Simulation summary

* PtPdTe4 (0 0 1) (P21/c, monoclinic), 13.3 Å film: SevenNet-l3i5 (machine-learned potential) E_surf 0.14 J/m²
* Mn3Sn (0001) (P63/mmc, hexagonal), 8.5 Å film: GGA-PBEsol E_surf 1.93 J/m²
* cadmium indium selenide (CdIn2Se4) (I-42m, tetragonal), (1 0 1) facet, 15.5 Å film: GGA-PBE (remark: doubtful: it includes the strain energy of another functional's geometry) E_surf 0.46 J/m²
* aluminium oxide (Al2O3) (R3m, rhombohedral), (11-20) facet, 6.0 Å film: rigid-ion Morse (force field) E_surf 2.31 J/m² [expt.: Al2O3 (phase not stated): mean surface energy = 0.905 J/m² (polycrystal)]
* ScAgGe (P-62m), (10-10) surface, 15.7 Å film: GGA-PBE (remark: doubtful: it includes the strain energy of another functional's geometry) E_surf 1.43 J/m²
* chalcopyrite copper aluminum sulfide (1 1 0) (I-42d, tetragonal), 7.5 Å film: MACE-MPA-0 (machine-learned potential) E_surf 0.51 J/m²
* CoNiSi2 (1 0 0) (Pmn21, orthorhombic), 6.3 Å film: GGA-PBEsol E_surf 2.33 J/m²
* cadmium telluride (CdTe), (1 1 0) facet, 9.1 Å film: PET-OMat-S (machine-learned potential) E_surf 0.19 J/m²